Simulation summary

| compound | case | theory | remark | result |
|---|---|---|---|---|
| free-standing (0001) film of 5 cation layers cut from layered hexagonal (P63/mmc) ZnO | indexed with a = 3.4 Å, b = 3.4 Å, c = 4.4 Å, no adsorbates | r2SCAN+rVV10 | not checked against measurements | surface energy σ (mean of both faces) 0.74 J/m^2; E_rel (ref. bulk WZ, P63mc) 293.2 meV per cation; energy of the crystal that it was cut from relative to the bulk wurtzite (P63mc) phase 106.9 meV per cation; magnitude of the vacuum-level step across the film 0.00 eV |
| an SnS-type monolayer of GeSe | at -2% strain along the armchair axis with the other axis held, in a form with no polar shift, on the polar form's lattice | r2SCAN meta-GGA | not checked against measurements; the gap closes away from the polar form, so it's sensitive to the k-mesh | energy relative to the polar phase 619.91 meV per 4-atom cell |